Within LAK on r2SCAN geometries, an O atom (neighbours In at 2.10 Å (which has 6 O), Zn at 2.11 Å (5 O), In at 2.12 Å (6 O), In at 2.23 Å (4 O); 2.9 Å from the defect) at an O vacancy (charge +1; the missing O was bonded to 2 In and 1 Zn; nearest metals Zn at 2.0 Å, In at 2.0 Å, In at 2.0 Å, In at 3.6 Å and Zn at 3.6 Å) in non-crystalline In-Zn oxide of metal composition In:Zn = 2:1 (remark: a learned potential made the glass; the structure isn't a minimum in HSE06; it may ionize in a larger cell; this form is never the stable one in HSE06) is found to have a s-orbital spin population in the atom's PAW sphere of 0.008 electrons and a p-projected spin density integrated over the atomic PAW sphere of 0.070 electrons.

Within LAK on r2SCAN geometries, an O atom (neighbours Ga at 1.84 Å (which has 3 O), Ga at 1.86 Å (4 O), In at 2.18 Å (6 O); 2.9 Å from the defect) at an O vacancy (charge +1; the missing O was bonded to 1 In, 1 Ga and 2 Zn; nearest metals Ga at 1.9 Å, Zn at 2.3 Å, In at 2.4 Å, Zn at 2.4 Å and In at 3.6 Å) in amorphous-phase InGaZnO$_{4}$ (remark: a learned potential made the glass; it may ionize in a larger cell; this form is never the stable one in HSE06) is found to have a s-orbital spin population in the atom's PAW sphere of 0.005 electrons and a p-projected spin density integrated over the atomic PAW sphere of 0.056 electrons.

Within HSE06 on r2SCAN geometries, an In atom (neighbours O at 2.07, 2.16, 2.19, 2.27 and 2.32 Å; nearest metal Zn at 2.94 Å; 1.99 Å from the defect) at an O vacancy (charge +1; the missing O was bonded to 4 In; nearest metals In at 2.0 Å, In at 2.0 Å, In at 2.3 Å, In at 3.6 Å and In at 3.7 Å) in amorphous 5:1:3 indium-gallium-zinc oxide (remark: a learned potential made the glass; it may ionize in a larger cell; this form is never the stable one in HSE06) is found to have a s-orbital spin population in the atom's PAW sphere of 0.046 electrons, a p-projected spin density integrated over the atomic PAW sphere of 0.031 electrons and a net spin of d character in the atom's projector augmented-wave sphere of 0.007 electrons.

Within HSE06 on r2SCAN geometries, a Ga atom (neighbours O at 1.80, 1.85 and 1.85 Å; nearest metal In at 3.02 Å; 1.98 Å from the defect) at an O vacancy (charge +1; the missing O was bonded to 3 In and 1 Ga; nearest metals In at 1.9 Å, Ga at 2.0 Å, In at 2.7 Å, In at 2.7 Å and In at 3.6 Å) in amorphous 3:1:1 indium-gallium-zinc oxide (remark: a learned potential made the glass; this form is never the stable one in HSE06) is found to have a s-orbital spin population in the atom's PAW sphere of 0.024 electrons, a p-projected spin density integrated over the atomic PAW sphere of 0.047 electrons and a net spin of d character in the atom's projector augmented-wave sphere of 0.014 electrons.